First-principles data

RuCo3Si8 (space group Fmmm), neutral Ru-on-Si antisite, 24-atom cell, from the pure elements by r²SCAN+rVV10 (remark: doubtful: it includes the strain energy of another functional's geometry) => E_form 0.71 eV
Nb₄AuZnC₂ (space group P6̄m2), neutral zinc-on-gold antisite defect (Zn_Au), 32-site supercell by r²SCAN => mean density of states in a window of roughly ±0.4 eV centred on E_F 0.451 states/eV per atom
TiPdZn₂ (space group F4̄3m), substitutional copper on the palladium site (Cu_Pd), substitution level 1/8 by r²SCAN (remark: doubtful) => substitution energy 0.93 eV
TiNb15 (space group Pm-3m), neutral Nb vacancy (site 3 of 4), 32-atom cell, Ti-rich by r²SCAN => E_form 2.45 eV